First-principles data

crystal	symmetry	system	theory	result
ordered Mg0.25Cd0.5Hg0.25Te	Pm	under an applied pressure of 2 GPa	PBE0	lowest zone-center optical phonon frequency (negative if imaginary) 21.26 cm-1
CuIn3Sb2Te2	P-4m2	-3% uniaxial deformation along [100]	BEEF-vdW	volume 34.4 Å³/atom
V2MoSi	P4_2/mmc	-	PBEsol+DMFT	maximum long-time d-shell magnetic moment in the paramagnetic phase 0.150 μ_B; highest instantaneous on-site magnetic moment of the d electrons 1.854 μ_B; quasiparticle mass renormalisation 1.214
BaCaNi	P2_1/m	+2% uniaxial deformation along [100]	DFT-r2SCAN	theoretical band gap 0.00 eV